First-principles data

| crystal | system | functional | frozen-ion piezoelectric stress coefficient e33 [C/m²] | internal-strain contribution to the piezoelectric constant e33 [C/m²] | C33 (clamped-ion) [GPa] |
|---|---|---|---|---|---|
| w-ZnO:Ca with Ca at 25% of cation sites | (0001) film at +3% biaxial strain, one quasi-random Zn36Ca12O48 cell, single domain | r2SCAN+rVV10 | -0.41 | 2.50 | 226 |
| Pca2₁ HfO₂ with Y on 12.5% and W on 6.25% of the cation sites | stress-free, one quasi-random Hf26Y4W2O64 cell, single domain, axis 1 the long one and 3 along the polarization as counted from fluorite | r2SCAN+rVV10 | 0.59 | -2.25 | 443 |